r2SCAN+rVV10 predicts that the reaction S-S + HBr → S-Br + H-S of one molecule with one S-S bond in amorphous GeS2 (at one 2.06 Å bond picked for a low product, with the attacked S bonded to 1 S and 1 Ge, and the leaving S to 1 S and 1 Ge at an angle of 114° to the bond, with the molecule beside it, before it reacts) (remark: a learned potential made the glass) has a Bader charge of the attacked S of -0.29 e, a Bader charge of the leaving S of -0.31 e, a Bader charge of the molecule's Br of -0.14 e and a Bader charge of the transferred H of 0.16 e.